DFT results

Compound  Functional  Result
ZrSe2/W0.25Mo0.75S2 bilayer  HSE06 with r2SCAN's spin-orbit shift  theoretical band gap of W0.25Mo0.75S2 2.064 eV; theoretical band gap of ZrSe2 1.075 eV
GaS/In2Se3-oct bilayer  HSE06 with r2SCAN's spin-orbit shift  theoretical band gap of In2Se3-oct 1.504 eV; theoretical band gap of GaS 3.297 eV
PtSTe/WS2 bilayer  HSE06 with r2SCAN's spin-orbit shift  theoretical band gap of WS2 2.044 eV; theoretical band gap of PtSTe 1.230 eV
HfSeS/PdSe2 bilayer  HSE06 with r2SCAN's spin-orbit shift  theoretical band gap of PdSe2 2.252 eV; theoretical band gap of HfSeS 1.411 eV
GeS/PtSTe bilayer  HSE06 with r2SCAN's spin-orbit shift  theoretical band gap of PtSTe 1.230 eV; theoretical band gap of GeS 2.380 eV
PtSeTe on WSe2  HSE06 with r2SCAN's spin-orbit shift  theoretical band gap of WSe2 1.720 eV; theoretical band gap of PtSeTe 1.131 eV
arsenene/PtO2 bilayer  HSE06 with r2SCAN's spin-orbit shift  theoretical band gap of PtO2 3.429 eV; theoretical band gap of arsenene 2.117 eV
MoTeSe/MoSe2 bilayer  HSE06 with r2SCAN's spin-orbit shift  theoretical band gap of MoSe2 1.795 eV; theoretical band gap of MoTeSe 1.592 eV
MoSe2/InSe bilayer  HSE06 with r2SCAN's spin-orbit shift  theoretical band gap of InSe 2.388 eV; theoretical band gap of MoSe2 1.795 eV
Mo0.5W0.5Se2 on PtS2  HSE06 with r2SCAN's spin-orbit shift  theoretical band gap of PtS2 2.621 eV; theoretical band gap of Mo0.5W0.5Se2 1.759 eV
HfSSe/PtTeS bilayer  HSE06 with r2SCAN's spin-orbit shift  theoretical band gap of PtTeS 1.230 eV; theoretical band gap of HfSSe 1.411 eV
WSSe/PtSeTe bilayer  HSE06 with r2SCAN's spin-orbit shift  theoretical band gap of PtSeTe 1.131 eV; theoretical band gap of WSSe 1.904 eV
GeI2/HfSe3 bilayer  HSE06 with r2SCAN's spin-orbit shift  theoretical band gap of HfSe3 1.053 eV; theoretical band gap of GeI2 2.665 eV
WTeS/WSe2 bilayer  HSE06 with r2SCAN's spin-orbit shift  theoretical band gap of WSe2 1.720 eV; theoretical band gap of WTeS 1.649 eV
HfNCl/TeO2 bilayer  HSE06 with r2SCAN's spin-orbit shift  theoretical band gap of TeO2 3.665 eV; theoretical band gap of HfNCl 3.373 eV
ZrNI/MgAl2Se4 bilayer  HSE06 with r2SCAN's spin-orbit shift  theoretical band gap of MgAl2Se4 2.101 eV; theoretical band gap of ZrNI 1.168 eV